Simulation summary

formula & symmetry & system & functional & oxygen-17 quadrupole coupling constant (QCC) [MHz] & integrated spin magnetization in the atom's Voronoi volume [electrons] \\
\hline
monoclinic HfO2 & P21/c & Sn on Hf's site next to Sn on Hf's site, charge +1, spin 1/2, about C1 symmetry, nucleus: O with 3 Hf at 2.03 to 2.16 Å, 2.83 Å from the atom with the most spin & r2SCAN on HSE06 geometries & -1.20 & 0.059 \\